DFT results

We ran B3LYP on In₂Ga₂ScAlN₆ (P1) (remark: doubtful: it includes the strain energy of another functional's geometry) and found that its mixing energy relative to InGaAlN₃ and InGaScN₃ in the P21 structure is 13.22 meV atom⁻¹.